Simulation summary

- trigonal Cu<sub>4</sub>ScSe<sub>4</sub> in #164: r²SCAN calculated bandgap 0.00 eV
- rhombohedral Ti<sub>13</sub>P<sub>2</sub>S<sub>27</sub> in #146: HSE06+D3 calculated bandgap 0.42 eV
- CuScTi2S6 in P1: r²SCAN calculated bandgap 0.50 eV
- SrCu7O12 in Im-3: r²SCAN calculated bandgap 0.00 eV
- tetragonal AgAlSiTe<sub>4</sub> in #82: evGW0 calculated bandgap 2.18 eV
- tetragonal Ag<sub>4</sub>PbMg<sub>13</sub>In<sub>2</sub>Te<sub>20</sub> in #82: HSE06 calculated bandgap 0.93 eV
- tetragonal Sr<sub>2</sub>MnFe<sub>3</sub>As<sub>4</sub> in #132: r²SCAN calculated bandgap 0.00 eV
- Ag3Nb4S8 in P63mc: HSE06 calculated bandgap 0.00 eV
- Fe3Pt in P4/mbm: r²SCAN calculated bandgap 0.00 eV
- rhombohedral V<sub>14</sub>Mo<sub>14</sub>O<sub>76</sub>Se in #146: r2SCAN+rVV10 calculated bandgap 0.94 eV
- tetragonal Sr<sub>4</sub>Bi<sub>2</sub>O in #139: G0W0 with spin-orbit coupling calculated bandgap 1.42 eV
- triclinic Ga<sub>7</sub>TcSi<sub>8</sub>O<sub>28</sub> in #1: r²SCAN calculated bandgap 1.17 eV
- tetragonal CuTiRuO<sub>6</sub> in #102: r²SCAN calculated bandgap 0.00 eV
- orthorhombic ordered InAs<sub>0.75</sub>P<sub>0.25</sub> in #25: HSE06 calculated bandgap 0.64 eV
- tetragonal CdIn<sub>2</sub>GeN<sub>4</sub> in #111: HSE06 calculated bandgap 0.84 eV
- TlCl3 in Pnnm: r2SCAN+rVV10 calculated bandgap 1.71 eV